RPBE//rev-vdW-DF2 gives the reaction Ru(chd)(CO)3* + O* → Ru(chd)(CO)2* + CO2* on Ru(10-15) precovered with 5.9 O per nm² (1.69 nm² cell, chd: 1,3-cyclohexadiene) (remark: the barrier may be far too high, as the path may not begin at the reactant's lowest pose; the layer rearranges into a higher form than its reference, and a lower one may exist; the search may have missed a lower arrangement of the layer; the clean surface was searched harder than the layer; it binds differently on the clean surface; the clean surface's cell may differ in width; the clean surface's value is doubtful) an E$_{TS}$(covered) − E$_{TS}$(clean), both relative to the gas phase of 2.98 eV. rev-vdW-DF2 gives the reaction Rh(C2H4)2(acac)* → Rh(CH3C(O)CHC(CH2)O)(C2H4)2* + H* on Rh(111) precovered with 15.9 Si per nm² (1.57 nm² cell, acac: acetylacetonate) (remark: this method missed its lab check on clean surfaces' barriers; it binds differently on the clean surface; the clean surface's cell may differ in width) an E$_{TS}$(covered) − E$_{TS}$(clean), both relative to the gas phase of 2.80 eV.